Simulation summary

compound & space group & system & theory & remark & result \\
\hline
elementary step SiHBr$_3$* + * → SiBr$_3$* + H* on TaSi$_2$(10$\bar{1}$2) with Si termination & - & - & r2SCAN+rVV10//rev-vdW-DF2 & the same calculation in rev-vdW-DF2 missed its lab check; the saddle is mainly another motion than the bond's breaking & activation energy from the adsorbed reactant 0.06 eV; apparent activation barrier, referenced to the gas-phase reactant -0.45 eV \\
wurtzite ZnO & P63mc & N on O's site next to a vacancy of Zn, charge -2, spin 1/2, about Cs symmetry & PBEsol on HSE06 geometries & - & total nitrogen spin population 0.82 electrons; total oxygen spin population 0.10 electrons; total zinc spin population 0.08 electrons \\
single gas-phase pair of neutral C and Xe atoms & - & lowest-energy electronic state found & scalar-relativistic r2SCAN & - & HOMO energy at 0.45 Å -2.13 eV; HOMO energy at 0.5 Å -1.76 eV; HOMO energy at 0.6 Å -2.11 eV; HOMO energy at 0.7 Å -2.98 eV; HOMO energy at 0.8 Å -3.47 eV; HOMO energy at 0.9 Å -3.42 eV \\
4H-SiC(0001) slab whose top-layer Si atoms are each capped with a single H & - & etch step (*C)3SiH + HCl(g) → (*C)3SiCl + H2(g) (HCl replacing H), simulation box with 0.98 nm² in-plane area & r2SCAN+rVV10 & this method missed its lab check on barriers; on the hexagonally stacked one of this polytype's two terraces & activation energy from the adsorbed state 1.70 eV; saddle-point energy relative to the separated-reactant asymptote 1.58 eV; activation energy of the reverse reaction starting from the adsorbed products 2.59 eV; effective barrier (largest energy rise from an earlier to a later state along the pathway, including desorption) 1.70 eV \\
isolated Br⁰–Br⁰ atom pair & - & most stable electronic state found, E = 0 for the dissociated atoms & scalar-relativistic LDA & not checked against measurements & interatomic potential at 2.2 Å -3.111 eV \\
F on O's site in amorphous InGaZnO4 & - & at an O site originally bonded to Zn at 1.97 Å, Ga at 2.01 Å, In at 2.11 Å, In at 2.54 Å & HISS & a learned potential made the glass; not checked against measurements; one site in one model & V_O filling energy per ½F$_2$ (charge 0 vacant, +1 occupied, ε$_F$ at the CBM, negative if energy is released) -4.63 eV; V_O filling energy per ½F$_2$ (charge +2 vacant, +1 occupied, ε$_F$ at the CBM, negative if energy is released) -5.66 eV \\
O vacancy near the Al$_2$O$_3$/4H-SiC(0001) interface & - & 3.1 Å into amorphous Al$_2$O$_3$ from interface 2 (C face, (000$\bar{1}$), of 4H-SiC), site bonded to 3 Al & TASK & one site in one model; shallow levels aren't counted; a nearby site is lower; a lower state of another sort isn't counted; a lower structure may be missing & stable charge state at the VBM of 4H-SiC 2 e; equilibrium defect charge with E$_F$ aligned to the bottom of the conduction band of 4H-SiC 0.00 e \\
defect complex of an oxygen vacancy and an added fluorine atom near the a-Al$_2$O$_3$/a-InGaZn$_4$O$_7$ heterointerface & - & 5.2 Å from interface 1 on the amorphous Al$_2$O$_3$ side & r2SCAN & one site in one model; a nearby site is lower; a lower state of another sort isn't counted; includes a wider rearrangement of the stack; a lower structure may be missing; not checked against measurements & energy released on binding a free F atom, with the Fermi level at the valence-band maximum of amorphous InGaZn$_4$O$_7$ 3.72 eV; F binding energy with E$_F$ at midgap of a-InGaZn$_4$O$_7$ (free-atom reference, positive = bound) 4.38 eV; F binding energy with E$_F$ at the conduction band edge of a-InGaZn$_4$O$_7$ (free-atom reference, positive = bound) 5.04 eV \\
bare Cu(111) & - & reaction MoCl5 → MoCl4* + Cl* at a full inhibitor layer of butylphosphonic acid (bound by BuPO3H2 → PC4H10O3* + ½ H2; 5.4 per nm²), less one molecule per cell,, 1.48 nm² cell & r2SCAN+rVV10 & not checked against measurements; from a constrained structure, not a true saddle; the inhibitors move aside, over an unknown barrier; the reference layer relaxed to a lower form; the top may be a constrained point on the way into the layer & ΔE‡ relative to the separated reactants -0.15 eV; change in transition-state energy due to the inhibitor (inhibited − uninhibited, most favorable site on each) 3.42 eV \\
c-silicon & - & gallium–vacancy pair, charge -1, spin 1, about C3v symmetry, nucleus: Si with 4 Si at 2.36 to 2.37 Å, 3.98 Å from the atom with the most spin, mean of 3 alike & DD-PBE0 on HSE06 geometries & the isotropic part lacks core polarization & isotropic ²⁹Si hyperfine parameter A$_{iso}$ -9.99 MHz; ²⁹Si dipolar hyperfine coupling T (A∥ = a$_{iso}$ + 2T) -1.63 MHz \\
an adatom of Cl on free-standing monolayer 1T-PtSe2 & - & - & rev-vdW-DF2 & not checked against measurements & binding energy of the free neutral atom to the sheet (positive if bound) 1.48 eV \\
polar orthorhombic (Pca21) ZrO2 with La on 6.25% of the cation sites and compensating vacancies on 1.56% of the O sites & - & stress-free, one quasi-random Zr30La2O63 cell & r2SCAN+rVV10 & - & V/N$_{cation}$ 34.57 Å^3; d$_{polar}$, anion average, referenced to fluorite sites 0.276 Å \\
CeCo4B4-type LuRh$_4$B$_4$ & - & structure optimized with r2SCAN & HSE06 & - & a-axis ρ₀λ figure of merit in the constant-mean-free-path approximation 13.5 ×10⁻¹⁶ Ω m²; ρλ along the c axis at constant λ 15.3 ×10⁻¹⁶ Ω m²; ρ×λ figure of merit (constant mean free path, from the isotropic average of the conductivity tensor) 14.1 ×10⁻¹⁶ Ω m² \\
tantalum metal & Im$\bar{3}$m & [001]-oriented step edge on the (110) face, unreconstructed, monatomic step, from vicinal (210), terrace width 7.0 Å & PBEsol & - & drop in ledge energy per repeat length on geometry optimization 243 meV; number of missing neighbors within 3.41 Å per step period, in excess of those of the terraces 2; step-edge repeat length 3.28 Å; ledge height 2.32 Å \\
a-Ga$_2$O$_3$ & - & O atom (bonded to 3 Ga; 2.96 Å from the defect) at an O vacancy (charge +2; the missing O was bonded to 3 Ga; nearest metals Ga at 2.1 Å, Ga at 2.1 Å, Ga at 2.3 Å, Ga at 2.7 Å and Ga at 3.1 Å) & LAK on r2SCAN geometries & such values missed their lab check; a learned potential made the glass & oxygen-17 quadrupolar coupling C_Q 5.77 MHz \\
clean W(110) surface after uptake of 28.3 F atoms/nm² & - & reaction 1/2 F2(g) → F(surface), periodic surface cell, 0.85 nm² in area & r2SCAN+rVV10 & this method missed its lab check; a rebuilt layer, which a real surface needn't reach & mean energy of reaction for building up this coverage from zero -3.75 eV; average ΔE of reaction over the coverage range from 21.2 per nm² to the present coverage -3.35 eV \\
t-phase ZrO$_2$ (P42/nmc) with 18.8% Cr (cation-site basis) and 4.69% compensating O vacancies (O-site basis) & - & zero stress, one Zr$_{26}$Cr$_6$O$_{61}$ special quasirandom structure (SQS) & r2SCAN+rVV10 & the tetragonal cell is distorted, and is tetragonal only on average & density 5.819 g/cc; effective phonon frequency of the polar modes 281 cm⁻¹ \\
SiH$_3$CH$_3$* ⟶ SiH$_2$CH$_3$* + H* at the Si-terminated (011) facet of PtSi (lattice constants b < a < c) & - & - & rev-vdW-DF2 & - & stretched Si-H bond length in the TS geometry (bond breaking) 1.71 Å; ν$_{imag}$ of the transition state (magnitude, slab frozen) 226 cm⁻¹; transition-state net Bader charge of the adsorbate -0.13 e; E$_{ZPE}$(TS) − E$_{ZPE}$(IS) -0.04 eV \\
clean monoclinic WO$_3$(001) & - & ordered monolayer of the phosphonic acid C12H27O3P (R-PO(OH)2 → RPO3H* + H*, R = dodecyl, H* on a surface anion) & BEEF-vdW on rev-vdW-DF2 geometries & this kind of calculation missed its lab check; at one density or more, protons moved, so the layer isn't quite the equation's product & coverage Γ with the lowest energy per adsorbed molecule (1.84 or 3.69) 1.84 molecules/nm² \\
initial intermediate in aqueous-phase Si–O bond breaking by NH$_2$O⁻ in the Si(OSiH$_3$)$_2$F–OSiH$_3$ cluster model of SiO$_2$ & - & 3 further explicit waters, etchant at 1 mol/L, associative path; at this point: adduct & B3LYP-D4/C-PCM & - & Si–O distance to the leaving group 1.741 Å \\
elementary step SiCl$_4$* + * → SiCl$_3$* + Cl* on CoSi$_2$(111) with Si termination & - & - & harmonic transition-state theory on r2SCAN+rVV10//rev-vdW-DF2 & the same calculation in rev-vdW-DF2 missed its lab check on barriers & log₁₀ of the forward rate constant k$_f$ (s⁻¹) at 200 °C 1.2; log₁₀ of the forward rate constant k$_f$ (s⁻¹) at 300 °C 3.1; log₁₀ of the forward rate constant k$_f$ (s⁻¹) at 400 °C 4.5; log10 of the backward rate constant in site⁻¹ s⁻¹ at 300 °C and unit coverages -5.6; reactive sticking coefficient at 300 °C (log10) -9.3 \\
gas-phase dissociative ionization e⁻ + TiF4(NHMe2) → TiF3(NHMe2) + F⁺ + 2 e⁻ & - & - & PBE0-D3(BJ)//ωB97X-D3(BJ) & not checked against measurements & thermodynamic threshold energy at 0 K 22.75 eV \\
interstitial Ru in amorphous Ru$_{70}$Ta$_{30}$ & - & starting positions at the largest voids, after relaxation, mean over sites & PBEsol on r2SCAN geometries & the same calculation in r2SCAN missed its lab check; a learned potential made the glass; other atoms move most in some hops; single hops understate the barrier to diffusion & single-hop diffusion barrier, easiest hop 1.84 eV \\
Al(C$_2$H$_5$)$_3$* → Al(C$_2$H$_5$)$_2$* + C$_2$H$_5$* on C$_2$H$_5$-precovered, Al-terminated θ-CuAl$_2$(001) (6.2 C$_2$H$_5$/nm²) & - & slab area 1.46 × 10⁻¹⁴ cm² per cell & rev-vdW-DF2 & this method missed its lab check on clean surfaces' barriers; the surface itself rearranges; the layer rearranges into a higher form than its reference, and a lower one may exist; it binds differently on the clean surface & ΔΔE_TS (covered − clean, each vs. gas phase) 2.70 eV \\